1. aminated m-HfO₂(001) with 3.8 bridging NH₂/nm² and 3.8 bridging OH/nm², F atom (bonded to Mo; accepting an H bond from N, accepting an H bond from O; one of 4 alike) of intact adsorbed MoF6, surface coverage 0.95 nm⁻²: r2SCAN on r2SCAN+rVV10 geometries (remark: the surface is metastable, as it has a lower form; at best metastable, as a reacted form is lower) net Bader charge of the fluorine atom in the ground state -0.62 e, net Bader charge of the core-ionized fluorine atom, core-hole charge included 0.02 e, number of electrons gained by the adsorbate on core-hole formation from Bader analysis, which overestimates the charge transfer 0.31, range (max − min) of F 1s shifts over like atoms in the initial-state approximation 0.21 eV
2. clean β-Si₃N₄(0001) surface, F atom (bonded to Si of the surface; one of 3 alike) of reacted ClF3 (split into Cl (on N) and 3 × F (on Si)), surface coverage 0.67 nm⁻²: r2SCAN on r2SCAN+rVV10 geometries (remark: the surface is metastable, as it has a lower form; other products may be lower) net Bader charge of the fluorine atom in the ground state -0.84 e, net Bader charge of the core-ionized fluorine atom, core-hole charge included -0.02 e, number of electrons gained by the adsorbate on core-hole formation from Bader analysis, which overestimates the charge transfer 0.17, range (max − min) of F 1s shifts over like atoms in the initial-state approximation 0.25 eV